hydrogenated amorphous carbon (a-C:H, 36 at.% H, C96H54 cell), one HCl molecule, at the bottleneck of a single glass model, 25-ring of C atoms, centered 1.47 Å from the nearest atom of the undeformed glass, closest gas–glass pair H–H at 1.94 Å | transition-state theory on r2SCAN+rVV10 (remark: not checked against measurements; the glass is a bond-switching model; may hold only below about 10^4 Pa; for the intact gas, which may also react with the glass; uncertain by an order of magnitude or more; a real film may be far more permeable) | log_10 of the 25 °C dilute-gas permeability through that cell, expressed in mol s⁻¹ m⁻¹ Pa⁻¹ -53.4
first transition state in the aqueous cleavage of the Si-B bond of SiH2(OH)-BH3⁻ (a cluster model of boron-doped silicon) by water, 3 further explicit waters, in pure water, direct path with no adduct; at this point: H transfer | ωB97M-V/SMD//B3LYP-D4 | Si(central)–B(leaving) Wiberg index 0.97 | charge of the central Si in Knizia's intrinsic atomic orbital scheme 0.95 e | leaving B atom charge (IAO) -0.60 e